Simulation summary

r2SCAN gives a Zn atom (neighbours O at 1.92, 1.98, 1.99 and 2.03 Å; H at 1.71 Å; nearest metal Zn at 2.92 Å; 1.71 Å from the defect) at interstitial H (charge 0; as H on metal; nearest metals Zn at 1.7 Å, In at 2.2 Å, Ga at 2.7 Å, Ga at 3.1 Å and Ga at 3.2 Å) in amorphous InGaZnO4 (remark: a learned potential made the glass; the structure isn't a minimum in HSE06; the isotropic part lacks core polarization; this form is never the stable one in HSE06) an isotropic part of the ⁶⁷Zn hyperfine interaction of -67.1 MHz, a zinc-67 principal hyperfine parameter A of smallest magnitude of -43.4 MHz, a ⁶⁷Zn hyperfine coupling Ayy (intermediate-magnitude principal value) of -72.3 MHz and a zinc-67 principal hyperfine parameter A of largest magnitude of -85.6 MHz.